We ran TASK on In on the Si site near the a-SiO<sub>2</sub>/a-InGaZnO<sub>4</sub> heterointerface (interface model 2) (1.6 Å into the amorphous SiO2 from interface 1, at a site bonded to 4 O) (remark: one site in one model; shallow levels aren't counted) and found that its stable charge state across the a-InGaZnO<sub>4</sub> band gap is -1 e. We ran HSE06 hybrid DFT on near-interface C_O plus H in an a-HfO<sub>2</sub>/a-InGaZnO<sub>4</sub> stack (6.1 Å into the amorphous InGaZnO4 from interface 1) (remark: one site in one model; shallow levels aren't counted; the passivant doesn't stay bonded at the defect; includes a wider rearrangement of the stack; its depth differs with its charge) and found that its stable charge state across the a-InGaZnO<sub>4</sub> band gap is 7 e.